Computed values

| formula | symmetry | theory | bulk modulus B [GPa] |
|---|---|---|---|
| intermetallic Ti3Rh2Pt | P4/mmm | r2SCAN | 197 |